Computed values

Formula  System  Method  Remark  Kinetic energy of the remaining atoms at the end of the simulation (377 fs) [eV]  Potential energy change at the end of the simulation (377 fs) [eV]  Energy extracted by the damping forces emulating the rest of the solid over the whole 377 fs run [eV]
Si(100)-(2×1):F with one F per dimer Si atom  one impact of a neutral 25 eV Cl atom, incident along the normal, on a line that passes 1.31 Å from Si 2.5 Å below the top and 0.63 Å from Si 3.9 Å below the top, slab at 0 K  r²SCAN molecular dynamics  one trajectory, not a mean  5.55  9.16  10.10